First-principles data

Calculations on BiGaSe3 (space group Ama2, no. 40) with r²SCAN+rVV10 (remark: elastically unstable) yield an elastic constant (C44) of -8.8 GPa, an elastic constant (C55) of 23.9 GPa and an elastic constant (C66) of -6.9 GPa.
Calculations on CaO6V2 (space group C222, no. 21) with r2SCAN meta-GGA yield an elastic constant (C11) of 127 GPa, an elastic constant (C12) of 32.0 GPa, an elastic constant (C13) of 40.3 GPa, an elastic constant (C22) of 70.1 GPa, an elastic constant (C23) of 23.9 GPa and an elastic constant (C33) of 100 GPa.
With r²SCAN+rVV10, we obtain for La5GaSe8 (space group I-4) an elastic constant (C16) of 3.9 GPa.
Calculations on heideite (FeS4Ti2) with r2SCAN meta-GGA yield an elastic constant (C44) of 42.4 GPa, an elastic constant (C55) of 38.4 GPa, an elastic constant (C66) of 64.1 GPa, an elastic constant (C15) of 0.2 GPa, an elastic constant (C25) of 1.9 GPa and an elastic constant (C35) of 1.8 GPa.
Calculations on CaAgZn (space group C2/m) with r2SCAN meta-GGA yield an elastic constant (C44) of 18.4 GPa, an elastic constant (C55) of 17.2 GPa, an elastic constant (C66) of 21.8 GPa, an elastic constant (C15) of -0.5 GPa, an elastic constant (C25) of 7.1 GPa and an elastic constant (C35) of 3.5 GPa.
Calculations on Al5Mg7Sr (space group Imm2, no. 44) with r2SCAN meta-GGA yield an elastic constant (C44) of 28.0 GPa, an elastic constant (C55) of 31.3 GPa and an elastic constant (C66) of 28.3 GPa.
With r2SCAN meta-GGA, we obtain for Al3Ge2Sr3Zn (space group P-62m, no. 189) an elastic constant (C11) of 75.9 GPa, an elastic constant (C12) of 37.9 GPa, an elastic constant (C13) of 34.2 GPa, an elastic constant (C33) of 100 GPa and an elastic constant (C44) of 49.6 GPa.
With r²SCAN+rVV10, we obtain for InSeTe (space group P21/c, no. 14) an elastic constant (C44) of 18.8 GPa, an elastic constant (C55) of 7.5 GPa, an elastic constant (C66) of 20.7 GPa, an elastic constant (C15) of 1.7 GPa, an elastic constant (C25) of 2.0 GPa and an elastic constant (C35) of -5.3 GPa.
With r²SCAN+rVV10, we obtain for Ba(OH)I·4H2O (space group P-1, no. 2) an elastic constant (C11) of 47.7 GPa, an elastic constant (C12) of 19.4 GPa, an elastic constant (C13) of 25.2 GPa, an elastic constant (C22) of 37.5 GPa, an elastic constant (C23) of 20.5 GPa and an elastic constant (C33) of 43.7 GPa.
Calculations on PdSZr3 (space group Cmcm, no. 63) with r2SCAN meta-GGA yield an elastic constant (C11) of 190 GPa, an elastic constant (C12) of 117 GPa, an elastic constant (C13) of 94.8 GPa, an elastic constant (C22) of 173 GPa, an elastic constant (C23) of 97.1 GPa and an elastic constant (C33) of 241 GPa.
Calculations on CoLaSi3 (space group I4mm, no. 107) with r2SCAN meta-GGA yield an elastic constant (C11) of 214 GPa, an elastic constant (C12) of 64.5 GPa, an elastic constant (C13) of 73.8 GPa, an elastic constant (C33) of 229 GPa, an elastic constant (C44) of 77.4 GPa and an elastic constant (C66) of 74.0 GPa.
With r2SCAN meta-GGA, we obtain for Ag3F8V (space group C222, no. 21) (remark: elastically unstable) an elastic constant (C44) of 1.8 GPa, an elastic constant (C55) of -0.5 GPa and an elastic constant (C66) of -0.1 GPa.
With r²SCAN+rVV10, we obtain for C5H6N10O (space group P-1, no. 2) an elastic constant (C44) of 21.0 GPa, an elastic constant (C55) of 9.8 GPa, an elastic constant (C66) of 10.8 GPa, an elastic constant (C14) of -2.4 GPa, an elastic constant (C15) of 2.9 GPa and an elastic constant (C16) of 4.7 GPa.
With r2SCAN meta-GGA, we obtain for Ge3Si13 (space group P1, no. 1) an elastic constant (C45) of -7.1 GPa, an elastic constant (C46) of 9.0 GPa and an elastic constant (C56) of -2.8 GPa.
With r²SCAN+U, we obtain for NiCoFeO4 (space group Imma) an elastic constant (C11) of 327 GPa, an elastic constant (C12) of 120 GPa, an elastic constant (C13) of 154 GPa, an elastic constant (C22) of 304 GPa, an elastic constant (C23) of 167 GPa and an elastic constant (C33) of 291 GPa.
With r²SCAN+U, we obtain for CrMgO6Si2 (space group C2/c, no. 15) an elastic constant (C46) of -1.0 GPa.